{"formula": "aqueous cleavage of the Si-Si bond of SiH3-SiH3 (a cluster model of silicon) by water (helped by NH3)", "case": "3 additional explicit H₂O, etchant at 1 mol L⁻¹, associative reaction path", "xc": "PBE0-D3(BJ)/SMD//B3LYP-D4", "remark": "this method missed its lab check", "free energy of the pre-reaction complex with respect to the isolated reactants at 25 °C [kJ mol⁻¹]": 27.9, "first transition-state free energy with respect to infinitely separated reactants (silicon–oxygen bond formation and hydrogen transfer, 25 °C) [kJ mol⁻¹]": 71.9, "ΔG for forming the first intermediate, an adduct, from the separate reactants at 25 °C [kJ mol⁻¹]": 66.7, "G_rel of the second TS (Si–Si bond rupture, 25 °C, zero at the isolated reactants) [kJ mol⁻¹]": 82.0, "G_rel of intermediate 2 after bond scission and attachment of a new group to the center (25 °C, reference: separated reactants) [kJ mol⁻¹]": 63.9, "G_rel of the 3rd TS (H transfer, T = 25 °C, zero at separated reactants) [kJ mol⁻¹]": 60.9}
{"formula": "Si–Si bond breaking by HF attack on Si(SiH3)(OH)F-SiH3 in water (cluster model for Si)", "case": "3 additional explicit H₂O, etchant at 1 mol L⁻¹, associative reaction path", "xc": "r²SCAN-D4/SMD//B3LYP-D4", "remark": "this method missed its lab check", "free energy of the pre-reaction complex with respect to the isolated reactants at 25 °C [kJ mol⁻¹]": 14.7, "ΔG_TS1 vs. isolated reactants (Si–F bond making plus 2 H transfers, T = 25 °C) [kJ mol⁻¹]": 27.4, "ΔG for forming the first intermediate, an adduct, from the separate reactants at 25 °C [kJ mol⁻¹]": 20.9, "G_rel of the second TS (Si–Si bond rupture, 25 °C, zero at the isolated reactants) [kJ mol⁻¹]": 69.7, "G_rel of intermediate 2 after bond scission and attachment of a new group to the center (25 °C, reference: separated reactants) [kJ mol⁻¹]": 50.4, "Gibbs free energy of the product complex relative to the separated reactants at 25 °C [kJ mol⁻¹]": -102.7}
{"formula": "water-induced Sc–O bond scission in aqueous Sc(OH)F(H2O)-OSc(OH)2(H2O) (a molecular model of Sc2O3)", "case": "hydrolytic cleavage in neat water with 3 additional explicit waters", "xc": "PBE0-D3(BJ)/SMD//B3LYP-D4", "remark": "this method missed its lab check; includes the metal's uptake of water; the metal may hold too few waters; forms with a further bridge, which can be much lower, were left out", "free energy of the pre-reaction complex with respect to the isolated reactants at 25 °C [kJ mol⁻¹]": -43.4, "free energy change from the separate reactants to the Sc-O bond-breaking transition state at 25 °C [kJ mol⁻¹]": -7.3, "Gibbs free energy of the product complex relative to the separated reactants at 25 °C [kJ mol⁻¹]": -27.3}
{"formula": "reaction SiH2(SiH3)-SiH3 + F⁻ (Si-Si cleavage, aqueous, Si cluster model)", "case": "1 further explicit water, etchant at 1 mol/L, associative path", "xc": "DLPNO-CCSD(T)/CBS//B3LYP-D4 plus ωB97M-V/SMD solvation", "remark": "this method missed its lab check; with so few waters the separated reactants lie too high, so the etchant seems too reactive", "free energy of the pre-reaction complex with respect to the isolated reactants at 25 °C [kJ mol⁻¹]": 23.7, "ΔG_TS1 relative to the sum of the isolated reactants (Si–F bond making, T = 25 °C) [kJ mol⁻¹]": 29.7, "ΔG for forming the first intermediate, an adduct, from the separate reactants at 25 °C [kJ mol⁻¹]": 17.8, "G_rel of the second TS (Si–Si bond rupture, 25 °C, zero at the isolated reactants) [kJ mol⁻¹]": 57.8, "G_rel of intermediate 2 after bond scission and attachment of a new group to the center (25 °C, reference: separated reactants) [kJ mol⁻¹]": 55.3, "free energy of the third intermediate, with the bond cleaved and a new group attached to the centre, with respect to the isolated reactants at 25 °C [kJ mol⁻¹]": 58.7}
{"formula": "Si–O bond cleavage in SiF3-OSi(OSiH3)3 (a cluster model of SiO2) by HF together with H3O⁺ in aqueous solution", "case": "explicit solvation by 3 extra waters, 1 molar etchant in preassociated form, associative channel", "xc": "ωB97M-V/C-PCM//B3LYP-D4", "remark": "this method missed its lab check", "free energy of the pre-reaction complex with respect to the isolated reactants at 25 °C [kJ mol⁻¹]": 43.1, "first transition-state free energy with respect to infinitely separated reactants (silicon–fluorine bond formation and hydrogen transfer, 25 °C) [kJ mol⁻¹]": 57.8, "ΔG for forming the first intermediate, an adduct, from the separate reactants at 25 °C [kJ mol⁻¹]": 57.1, "free energy of the second transition state (formation of the Si–O bond) relative to the isolated reactants at 25 °C [kJ mol⁻¹]": 62.4, "ΔG of the second intermediate vs. separated reactants (adduct, 25 °C) [kJ mol⁻¹]": 54.5, "Gibbs energy ΔG at 25 °C of the third intermediate (an adduct) referenced to infinitely separated reactants [kJ mol⁻¹]": 45.9}
{"formula": "aqueous Si-Si bond oxidation reaction SiH(SiH3)2-SiH3 + HOCl (cluster model of silicon)", "case": "single-step oxidation in 1 M etchant, 3 extra water molecules treated explicitly", "xc": "DLPNO-CCSD(T)/CBS//B3LYP-D4 plus ωB97M-V/SMD solvation", "remark": "this method missed its lab check", "free energy of the pre-reaction complex with respect to the isolated reactants at 25 °C [kJ mol⁻¹]": 32.0, "Gibbs energy of the transition state relative to the separated reactants (2 Si-O bonds form, Si-Si breaks and O-Cl breaks, 25 °C) [kJ/mol]": 112.4, "Gibbs free energy of the product complex relative to the separated reactants at 25 °C [kJ mol⁻¹]": -375.5}
{"formula": "aqueous cleavage of the In-O bond of In(OH)2(H2O)-OSn(OH)3 (a cluster model of an oxide of In, Ga, Zn or Sn, such as IGZO or ITO) by F⁻", "case": "3 additional explicit H₂O, etchant at 1 mol L⁻¹, path starting with binding of the new group at the metal center", "xc": "PBE0-D3(BJ)/SMD//B3LYP-D4", "remark": "this method missed its lab check; includes the metal's uptake of water; the metal may hold too few waters; forms with a further bridge, which can be much lower, were left out", "free energy of the pre-reaction complex with respect to the isolated reactants at 25 °C [kJ mol⁻¹]": -68.1, "ΔG_TS1 relative to the sum of the isolated reactants (In–F bond making, T = 25 °C) [kJ mol⁻¹]": -47.7, "Gibbs free energy of the intermediate (bond intact, new non-water ligand on the metal) relative to the separated reactants at 25 °C [kJ mol⁻¹]": -80.4, "Gibbs free energy of TS2 (In–O bond cleavage) relative to the separated reactants at 25 °C [kJ mol⁻¹]": -45.4, "Gibbs free energy of the product complex relative to the separated reactants at 25 °C [kJ mol⁻¹]": -60.9}
{"formula": "aqueous-phase acidic hydrolysis of the silicon–nitrogen bond by H3O⁺ in silicon nitride modeled as the Si(NH2)2F-N(SiH3)2 cluster", "case": "3 additional explicit H₂O, etchant at 1 mol L⁻¹, associative reaction path", "xc": "r²SCAN-D4/SMD//B3LYP-D4", "remark": "this method missed its lab check", "free energy of the pre-reaction complex with respect to the isolated reactants at 25 °C [kJ mol⁻¹]": 7.3, "ΔG_TS1 relative to the sum of the isolated reactants (Si–O bond making, T = 25 °C) [kJ mol⁻¹]": 21.3, "ΔG for forming the first intermediate, an adduct, from the separate reactants at 25 °C [kJ mol⁻¹]": -7.5, "G_rel of the 2nd TS (H transfer, 25 °C, reference: reactants at infinite separation) [kJ mol⁻¹]": -3.3, "ΔG of the second intermediate vs. separated reactants (adduct, 25 °C) [kJ mol⁻¹]": -10.5, "Gibbs energy ΔG at 25 °C of the third intermediate (an adduct) referenced to infinitely separated reactants [kJ mol⁻¹]": -63.1}
{"formula": "aqueous cleavage of the Hf-O bond of Hf(OH)3-OTi(OH)3 (a cluster model of doped or mixed HfO2) by H3PO4", "case": "3 additional explicit H₂O, etchant at 1 mol L⁻¹, path starting with binding of the new group at the metal center", "xc": "LC-ωPBE-D3(BJ)/SMD//B3LYP-D4", "remark": "this method missed its lab check; includes the metal's uptake of water; the metal may hold too few waters; forms with a further bridge, which can be much lower, were left out", "free energy of the pre-reaction complex with respect to the isolated reactants at 25 °C [kJ mol⁻¹]": -79.5, "ΔG_TS1 relative to the sum of the isolated reactants (Hf–O bond making, T = 25 °C) [kJ mol⁻¹]": -30.0, "Gibbs energy change at 25 °C from the separated reactants to the first intermediate (bond uncleaved, metal bearing a new group other than water) [kJ mol⁻¹]": -106.9, "relative Gibbs energy of TS2 (2 H transfers, 25 °C, separated reactants = 0) [kJ mol⁻¹]": -53.7, "relative free energy of the bond-intact second intermediate bearing a new non-aqua ligand on the metal (25 °C, sum of isolated reactants set to zero) [kJ mol⁻¹]": -88.1, "ΔG(TS3, Hf–O cleavage) vs. separated reactants at 25 °C [kJ mol⁻¹]": -25.8}
{"formula": "aqueous oxidation of the Ge-Ge bond of GeH(SiH3)2-GeH3 (a cluster model of SiGe) by HO2⁻", "case": "stepwise oxidation mechanism, 3 additional explicit waters, etchant concentration 1 mol/L", "xc": "ωB97M-V/SMD//B3LYP-D4", "remark": "this method missed its lab check", "free energy of the pre-reaction complex with respect to the isolated reactants at 25 °C [kJ mol⁻¹]": 20.9, "Gibbs free energy change from the isolated reactants to the first transition state, where the germanium–oxygen bond forms and the germanium–germanium bond breaks, at 25 °C [kJ mol⁻¹]": 81.3, "ΔG of INT relative to isolated reactants at 25 °C (bond broken, vacated site empty) [kJ mol⁻¹]": 67.4, "Gibbs energy of the second transition state relative to the separated reactants (Ge-O forms and O-O breaks, 25 °C) [kJ/mol]": 115.7, "Gibbs free energy of the product complex relative to the separated reactants at 25 °C [kJ mol⁻¹]": -308.2}
{"formula": "hydrolytic B-O cleavage of B(OH)F-OSi(OH)3 (a cluster representing borosilicate glass) by aqueous acid (H3O⁺)", "case": "3 additional explicit H₂O, etchant at 1 mol L⁻¹, associative reaction path", "xc": "PBE0-D3(BJ)/SMD//B3LYP-D4", "remark": "this method missed its lab check; probably too high, as the hydronium must stay beside the bond", "free energy of the pre-reaction complex with respect to the isolated reactants at 25 °C [kJ mol⁻¹]": 22.6, "ΔG_TS1 relative to the sum of the isolated reactants (B–O bond making, T = 25 °C) [kJ mol⁻¹]": 44.1, "ΔG for forming the first intermediate, an adduct, from the separate reactants at 25 °C [kJ mol⁻¹]": 26.4, "relative Gibbs energy of TS2 (2 H transfers, 25 °C, separated reactants = 0) [kJ mol⁻¹]": 47.1, "ΔG of the second intermediate vs. separated reactants (adduct, 25 °C) [kJ mol⁻¹]": 43.4, "ΔG(TS3, B–O cleavage) vs. separated reactants at 25 °C [kJ mol⁻¹]": 56.2}
{"formula": "the aqueous cleavage of the Si-O bond of Si(OH)2(O⁻)-OSiH3 (a cluster model of SiO2 in an alkali) by HF with H3O⁺", "case": "3 further explicit waters, etchant at 1 mol/L, its parts already together, associative path", "xc": "ωB97M-V/SMD//B3LYP-D4", "remark": "this method missed its lab check", "free energy of the pre-reaction complex with respect to the isolated reactants at 25 °C [kJ mol⁻¹]": -74.8, "ΔG_TS1 relative to the sum of the isolated reactants (Si–F bond making, T = 25 °C) [kJ mol⁻¹]": -42.6, "ΔG for forming the first intermediate, an adduct, from the separate reactants at 25 °C [kJ mol⁻¹]": -61.8, "G_rel of the 2nd TS (H transfer, 25 °C, reference: reactants at infinite separation) [kJ mol⁻¹]": -58.8, "ΔG of the second intermediate vs. separated reactants (adduct, 25 °C) [kJ mol⁻¹]": -59.8, "Gibbs free energy of the product complex relative to the separated reactants at 25 °C [kJ mol⁻¹]": -91.8}
{"formula": "oxidation of the Ge–Si bond in the SiGe cluster model Ge(SiH3)(OH)2-SiH3 by H2O2 in aqueous solution", "case": "no further explicit waters, etchant at 1 mol/L, one-step oxidation", "xc": "ωB97M-V/C-PCM//B3LYP-D4", "remark": "this method missed its lab check", "free energy of the pre-reaction complex with respect to the isolated reactants at 25 °C [kJ mol⁻¹]": 19.2, "Gibbs free energy of the product complex relative to the separated reactants at 25 °C [kJ mol⁻¹]": -449.2}
{"formula": "Y–O bond cleavage in YF2(H2O)-OY(OH)2(H2O) (a cluster model of Y2O3) by HF together with H3O⁺ in aqueous solution", "case": "3 additional explicit water molecules, 1 M preassociated etchant, incoming ligand binds to the metal first", "xc": "ωB97M-V/C-PCM//B3LYP-D4", "remark": "this method missed its lab check; includes the metal's uptake of water; the metal may hold too few waters; forms with a further bridge, which can be much lower, were left out", "free energy of the pre-reaction complex with respect to the isolated reactants at 25 °C [kJ mol⁻¹]": -200.1, "ΔG_TS1 relative to the sum of the isolated reactants (Y–F bond making, T = 25 °C) [kJ mol⁻¹]": -190.3, "Gibbs free energy of the intermediate (bond intact, new non-water ligand on the metal) relative to the separated reactants at 25 °C [kJ mol⁻¹]": -268.5, "Gibbs free energy of TS2 (Y–O bond cleavage) relative to the separated reactants at 25 °C [kJ mol⁻¹]": -214.3, "Gibbs free energy of the product complex relative to the separated reactants at 25 °C [kJ mol⁻¹]": -211.9}
{"formula": "aqueous oxidation of the Si-B bond of SiH2(OH)-BH3⁻ (a cluster model of boron-doped silicon) by H2O2", "case": "single-step oxidation in 1 M etchant, 3 extra water molecules treated explicitly", "xc": "PBE0-D3(BJ)/SMD//B3LYP-D4", "remark": "this method missed its lab check", "free energy of the pre-reaction complex with respect to the isolated reactants at 25 °C [kJ mol⁻¹]": 17.9, "Gibbs energy of the transition state relative to the separated reactants (Si-O forms, B-O forms, Si-B breaks, O-O breaks and H transfer, 25 °C) [kJ/mol]": 119.5, "Gibbs free energy of the product complex relative to the separated reactants at 25 °C [kJ mol⁻¹]": -450.6}
{"formula": "water-induced Si–O bond scission in aqueous Si(OH)3-OSi(OH)F2 (a molecular model of SiO2)", "case": "3 additional explicit water molecules, pure water, associative mechanism", "xc": "PBE0-D3(BJ)/SMD//B3LYP-D4", "remark": "this method missed its lab check", "free energy of the pre-reaction complex with respect to the isolated reactants at 25 °C [kJ mol⁻¹]": -7.5, "Gibbs free energy change for forming the intermediate adduct from the separated reactants at 25 °C [kJ mol⁻¹]": 62.0, "Gibbs free energy of the product complex relative to the separated reactants at 25 °C [kJ mol⁻¹]": 4.6}
{"formula": "Ge-Ge bond oxidation by aqueous HOCl in wet etching of germanium (modeled as a GeH2(GeH3)-GeH3 cluster)", "case": "single-step oxidation in 1 M etchant, 3 extra water molecules treated explicitly", "xc": "r²SCAN-D4/SMD//B3LYP-D4", "remark": "this method missed its lab check", "free energy of the pre-reaction complex with respect to the isolated reactants at 25 °C [kJ mol⁻¹]": 26.5, "Gibbs energy of the transition state relative to the separated reactants (2 Ge-O bonds form, Ge-Ge breaks, O-Cl breaks and H transfer, 25 °C) [kJ/mol]": 90.0, "Gibbs free energy of the product complex relative to the separated reactants at 25 °C [kJ mol⁻¹]": -269.3}
{"formula": "Si–N bond-breaking reaction between H3PO4 and Si(OH)2-NH in the Si3N4 model ring Si(OH)2NH(SiH2NH)2 under aqueous conditions", "case": "3 additional explicit H₂O, etchant at 1 mol L⁻¹, associative reaction path", "xc": "ωB97M-V/C-PCM//B3LYP-D4", "remark": "this method missed its lab check", "free energy of the pre-reaction complex with respect to the isolated reactants at 25 °C [kJ mol⁻¹]": 9.1, "ΔG_TS1 relative to the sum of the isolated reactants (Si–O bond making, T = 25 °C) [kJ mol⁻¹]": 31.9, "ΔG for forming the first intermediate, an adduct, from the separate reactants at 25 °C [kJ mol⁻¹]": 11.1, "ΔG of the second intermediate vs. separated reactants (adduct, 25 °C) [kJ mol⁻¹]": 9.5, "G_rel of the 2nd TS (H transfer, 25 °C, reference: reactants at infinite separation) [kJ mol⁻¹]": 15.5, "Gibbs energy ΔG at 25 °C of the third intermediate (an adduct) referenced to infinitely separated reactants [kJ mol⁻¹]": 13.0}
{"formula": "the aqueous oxidation of the Si-H bond of Si(GeH3)3-H (a cluster model of SiGe) by H2O2", "case": "3 further explicit waters, etchant at 1 mol/L, multistep oxidation", "xc": "r²SCAN-D4/SMD//B3LYP-D4", "remark": "this method missed its lab check", "free energy of the pre-reaction complex with respect to the isolated reactants at 25 °C [kJ mol⁻¹]": 27.2, "Gibbs free energy change for forming the intermediate adduct from the separated reactants at 25 °C [kJ mol⁻¹]": 87.9, "ΔG(TS2) vs. separated reactants (H–O forming, Si–H and O–O breaking, 25 °C) [kJ mol⁻¹]": 102.2, "Gibbs free energy of the product complex relative to the separated reactants at 25 °C [kJ mol⁻¹]": -384.6}
{"formula": "the aqueous cleavage of the Si-O bond of Si(OH)3-OGa(OH)2(H2O) (a cluster model of a silicate of Ga) by HF with H3O⁺", "case": "3 further explicit waters, etchant at 1 mol/L, its parts already together, associative path", "xc": "LC-ωPBE-D3(BJ)/SMD//B3LYP-D4", "remark": "this method missed its lab check; includes the metal's uptake of water; the metal may hold too few waters; forms with a further bridge, which can be much lower, were left out", "free energy of the pre-reaction complex with respect to the isolated reactants at 25 °C [kJ mol⁻¹]": -19.3, "first transition-state free energy with respect to infinitely separated reactants (silicon–fluorine bond formation and hydrogen transfer, 25 °C) [kJ mol⁻¹]": 36.1, "ΔG for forming the first intermediate, an adduct, from the separate reactants at 25 °C [kJ mol⁻¹]": 25.5, "relative Gibbs energy of TS2 (2 H transfers, 25 °C, separated reactants = 0) [kJ mol⁻¹]": 23.5, "ΔG of the second intermediate vs. separated reactants (adduct, 25 °C) [kJ mol⁻¹]": 5.1, "G(TS3, 2 H transfers) − ΣG(isolated reactants) at 25 °C [kJ mol⁻¹]": 21.0}
{"formula": "the aqueous cleavage of the Ge-N bond of Ge(OH)3-NH2 (a cluster model of the oxidised surface of a nitride of Ge) by HCl", "case": "3 further explicit waters, etchant at 1 mol/L, its parts already together, associative path", "xc": "PBE0-D3(BJ)/SMD//B3LYP-D4", "remark": "this method missed its lab check", "free energy of the pre-reaction complex with respect to the isolated reactants at 25 °C [kJ mol⁻¹]": -33.6, "ΔG_TS1 relative to the sum of the isolated reactants (Ge–Cl bond making, T = 25 °C) [kJ mol⁻¹]": -18.2, "Gibbs free energy change for forming the intermediate adduct from the separated reactants at 25 °C [kJ mol⁻¹]": -36.8, "Gibbs free energy of TS2 (Ge–N bond cleavage) relative to the separated reactants at 25 °C [kJ mol⁻¹]": -2.7, "Gibbs free energy of the product complex relative to the separated reactants at 25 °C [kJ mol⁻¹]": -45.0}
{"formula": "Si(SiH3)(OH)2-SiH3 + CH3CO3H reaction (aqueous Si-Si oxidation, cluster model of Si)", "case": "stepwise oxidation mechanism, 3 additional explicit waters, etchant concentration 1 mol/L", "xc": "r²SCAN-D4/SMD//B3LYP-D4", "remark": "this method missed its lab check", "free energy of the pre-reaction complex with respect to the isolated reactants at 25 °C [kJ mol⁻¹]": 7.4, "ΔG_TS1 vs. isolated reactants (Si–O bond making plus 3 H transfers, T = 25 °C) [kJ mol⁻¹]": 56.8, "Gibbs free energy change for forming the intermediate adduct from the separated reactants at 25 °C [kJ mol⁻¹]": 39.7, "Gibbs energy of the second transition state relative to the separated reactants (2 Si-O bonds form, Si-Si breaks and O-O breaks, 25 °C) [kJ/mol]": 35.2, "Gibbs free energy of the product complex relative to the separated reactants at 25 °C [kJ mol⁻¹]": -524.0}
{"formula": "aqueous Si-Si bond oxidation reaction SiH2(OH)-SiH2OH + H2O2 (cluster model of silicon)", "case": "stepwise oxidation mechanism, 3 additional explicit waters, etchant concentration 1 mol/L", "xc": "ωB97M-V/C-PCM//B3LYP-D4", "remark": "this method missed its lab check", "free energy of the pre-reaction complex with respect to the isolated reactants at 25 °C [kJ mol⁻¹]": 16.0, "ΔG for forming the first intermediate, an adduct, from the separate reactants at 25 °C [kJ mol⁻¹]": 81.0, "ΔG of the second intermediate vs. separated reactants (adduct, 25 °C) [kJ mol⁻¹]": 30.4, "Gibbs energy of the third transition state relative to the separated reactants (2 Si-O bonds form, Si-Si breaks, O-O breaks and 2 H transfers, 25 °C) [kJ/mol]": 87.9, "Gibbs free energy of the product complex relative to the separated reactants at 25 °C [kJ mol⁻¹]": -568.9}
{"formula": "water-induced Si–Si bond scission in the SiH2(OH)-SiF3 cluster model of silicon in aqueous solution", "case": "3 additional explicit water molecules, pure water, associative mechanism", "xc": "LC-ωPBE-D3(BJ)/SMD//B3LYP-D4", "remark": "this method missed its lab check", "free energy of the pre-reaction complex with respect to the isolated reactants at 25 °C [kJ mol⁻¹]": 15.4, "ΔG for forming the first intermediate, an adduct, from the separate reactants at 25 °C [kJ mol⁻¹]": 32.7, "ΔG of the second intermediate vs. separated reactants (adduct, 25 °C) [kJ mol⁻¹]": 55.9, "free energy of the third intermediate, with the bond cleaved and a new group attached to the centre, with respect to the isolated reactants at 25 °C [kJ mol⁻¹]": 53.2, "Gibbs free energy of the product complex relative to the separated reactants at 25 °C [kJ mol⁻¹]": -83.3}
{"formula": "aqueous cleavage of the Si-F bond of Si(OSiH3)3-F (a cluster model of fluorinated SiO2) by water (helped by NH4⁺)", "case": "3 additional explicit H₂O, etchant at 1 mol L⁻¹, associative reaction path", "xc": "r²SCAN-D4/SMD//B3LYP-D4", "remark": "this method missed its lab check", "free energy of the pre-reaction complex with respect to the isolated reactants at 25 °C [kJ mol⁻¹]": 34.8, "ΔG_TS1 relative to the sum of the isolated reactants (Si–O bond making, T = 25 °C) [kJ mol⁻¹]": 56.5, "ΔG for forming the first intermediate, an adduct, from the separate reactants at 25 °C [kJ mol⁻¹]": 42.4, "ΔG of the second intermediate vs. separated reactants (adduct, 25 °C) [kJ mol⁻¹]": 57.9, "ΔG(TS3, Si–F cleavage) vs. separated reactants at 25 °C [kJ mol⁻¹]": 73.9, "Gibbs free energy of the product complex relative to the separated reactants at 25 °C [kJ mol⁻¹]": 36.3}
{"formula": "aqueous cleavage of the Si-O bond of Si(C2H5)(OH)2-OSiH3 (a cluster model of a low-k film or a silane's monolayer) by HF with H3O⁺", "case": "explicit solvation by 3 extra waters, 1 molar etchant in preassociated form, associative channel", "xc": "ωB97M-V/C-PCM//B3LYP-D4", "remark": "this method missed its lab check", "free energy of the pre-reaction complex with respect to the isolated reactants at 25 °C [kJ mol⁻¹]": 13.6, "ΔG_TS1 vs. isolated reactants (Si–F bond making plus 3 H transfers, T = 25 °C) [kJ mol⁻¹]": 62.8, "ΔG for forming the first intermediate, an adduct, from the separate reactants at 25 °C [kJ mol⁻¹]": 27.6, "G_rel of the 2nd TS (H transfer, 25 °C, reference: reactants at infinite separation) [kJ mol⁻¹]": 52.0, "ΔG of the second intermediate vs. separated reactants (adduct, 25 °C) [kJ mol⁻¹]": 35.4, "relative Gibbs energy of TS3 (Si-O scission and H transfer, 25 °C, separated reactants = 0) [kJ mol⁻¹]": 44.9}
{"formula": "Si–N bond cleavage by aqueous OH⁻ in the silicon nitride cluster model Si(NHSiH3)F2-NHSiH3", "case": "3 additional explicit H₂O, etchant at 1 mol L⁻¹, associative reaction path", "xc": "PBE0-D3(BJ)/SMD//B3LYP-D4", "remark": "this method missed its lab check", "free energy of the pre-reaction complex with respect to the isolated reactants at 25 °C [kJ mol⁻¹]": 28.6, "first transition-state free energy with respect to infinitely separated reactants (silicon–oxygen bond formation and hydrogen transfer, 25 °C) [kJ mol⁻¹]": 46.7, "ΔG for forming the first intermediate, an adduct, from the separate reactants at 25 °C [kJ mol⁻¹]": -40.0, "G_rel of the 2nd TS (H transfer, 25 °C, reference: reactants at infinite separation) [kJ mol⁻¹]": 5.5, "ΔG of the second intermediate vs. separated reactants (adduct, 25 °C) [kJ mol⁻¹]": 4.4, "Gibbs free energy of the product complex relative to the separated reactants at 25 °C [kJ mol⁻¹]": -60.7}
{"formula": "attack of OH⁻, accompanied by N(CH3)4⁺, that cleaves the Si–O bond of Si(OSiH3)F2-OSiH3 (a molecular model of SiO2) in water", "case": "explicit solvation by 3 extra waters, 1 molar etchant in preassociated form, associative channel", "xc": "ωB97M-V/C-PCM//B3LYP-D4", "remark": "this method missed its lab check", "free energy of the pre-reaction complex with respect to the isolated reactants at 25 °C [kJ mol⁻¹]": 24.0, "first transition-state free energy with respect to infinitely separated reactants (silicon–oxygen bond formation and hydrogen transfer, 25 °C) [kJ mol⁻¹]": 31.5, "Gibbs free energy change for forming the intermediate adduct from the separated reactants at 25 °C [kJ mol⁻¹]": -65.4, "Gibbs free energy of TS2 (Si–O bond cleavage) relative to the separated reactants at 25 °C [kJ mol⁻¹]": -3.1, "Gibbs free energy of the product complex relative to the separated reactants at 25 °C [kJ mol⁻¹]": -56.3}
{"formula": "Si–O cleavage reaction of Si(OH)2F-OH with HF2⁻ (solvent: water)", "case": "3 additional explicit H₂O, etchant at 1 mol L⁻¹, associative reaction path", "xc": "PBE0-D3(BJ)/SMD//B3LYP-D4", "remark": "this method missed its lab check", "free energy of the pre-reaction complex with respect to the isolated reactants at 25 °C [kJ mol⁻¹]": -0.9, "first transition-state free energy with respect to infinitely separated reactants (silicon–fluorine bond formation and hydrogen transfer, 25 °C) [kJ mol⁻¹]": 32.0, "ΔG for forming the first intermediate, an adduct, from the separate reactants at 25 °C [kJ mol⁻¹]": 7.6, "relative Gibbs energy of TS2 (2 H transfers, 25 °C, separated reactants = 0) [kJ mol⁻¹]": 23.2, "ΔG of the second intermediate vs. separated reactants (adduct, 25 °C) [kJ mol⁻¹]": 20.7, "ΔG(TS3, Si–O cleavage) vs. separated reactants at 25 °C [kJ mol⁻¹]": 28.9}
{"formula": "reaction of the HF2⁻ anion with Si(OH)3–OSiH3 (model compound for SiO2) that cleaves the Si–O linkage in water", "case": "3 additional explicit H₂O, etchant at 1 mol L⁻¹, associative reaction path", "xc": "PBE0-D3(BJ)/SMD//B3LYP-D4", "remark": "this method missed its lab check", "free energy of the pre-reaction complex with respect to the isolated reactants at 25 °C [kJ mol⁻¹]": 10.7, "first transition-state free energy with respect to infinitely separated reactants (silicon–fluorine bond formation and hydrogen transfer, 25 °C) [kJ mol⁻¹]": 47.8, "Gibbs free energy change for forming the intermediate adduct from the separated reactants at 25 °C [kJ mol⁻¹]": 35.2, "Gibbs free energy of TS2 (Si–O bond cleavage with H transfer) relative to the separated reactants at 25 °C [kJ mol⁻¹]": 46.1, "Gibbs free energy of the product complex relative to the separated reactants at 25 °C [kJ mol⁻¹]": 2.3}
{"formula": "Si–N bond-breaking reaction of Si(NH2)2(OH)-NHSiH3 (a cluster representing silicon nitride) with F⁻ and NH4⁺ in water", "case": "explicit solvation by 3 extra waters, 1 molar etchant in preassociated form, associative channel", "xc": "ωB97M-V/C-PCM//B3LYP-D4", "remark": "this method missed its lab check", "free energy of the pre-reaction complex with respect to the isolated reactants at 25 °C [kJ mol⁻¹]": 14.8, "ΔG_TS1 relative to the sum of the isolated reactants (Si–F bond making, T = 25 °C) [kJ mol⁻¹]": 52.9, "ΔG for forming the first intermediate, an adduct, from the separate reactants at 25 °C [kJ mol⁻¹]": 29.3, "ΔG of the second intermediate vs. separated reactants (adduct, 25 °C) [kJ mol⁻¹]": -12.9, "Gibbs energy ΔG at 25 °C of the third intermediate (an adduct) referenced to infinitely separated reactants [kJ mol⁻¹]": 13.0, "free energy of the H-transfer transition state TS4 relative to the isolated reactants at 25 °C [kJ mol⁻¹]": 48.4}
{"formula": "the aqueous cleavage of the In-P bond of In(OH)2(H2O)-PH2 (a cluster model of InP) by acetic acid", "case": "3 further explicit waters, etchant at 1 mol/L, a path on which the metal first binds the new group", "xc": "ωB97M-V/SMD//B3LYP-D4", "remark": "this method missed its lab check; includes the metal's uptake of water; the metal may hold too few waters", "free energy of the pre-reaction complex with respect to the isolated reactants at 25 °C [kJ mol⁻¹]": -13.5, "Gibbs energy of the first transition state relative to the separated reactants (2 In-O bonds form, 25 °C) [kJ/mol]": 34.6, "Gibbs energy change at 25 °C from the separated reactants to the first intermediate (bond uncleaved, metal bearing a new group other than water) [kJ mol⁻¹]": -44.3, "relative Gibbs energy of TS2 (3 H transfers, 25 °C, separated reactants = 0) [kJ mol⁻¹]": 57.1, "relative free energy of the bond-intact second intermediate bearing a new non-aqua ligand on the metal (25 °C, sum of isolated reactants set to zero) [kJ mol⁻¹]": -5.9, "ΔG(TS3, In–O cleavage) vs. separated reactants at 25 °C [kJ mol⁻¹]": 6.1}